G0W0 from r2SCAN predicts that monoclinic Al1 O4 Sb1 (P2/c, #13) has a calculated G0W0 band gap used for the scissor correction of the spectrum of 5.23 eV and a calculated fundamental band gap from G₀W₀ of 5.23 eV.
G0W0 from r2SCAN gives LiLuMg18Se16S4 (P4/mmm) a calculated G0W0 band gap used for the scissor correction of the spectrum of 3.68 eV and a calculated fundamental band gap from G₀W₀ of 3.68 eV.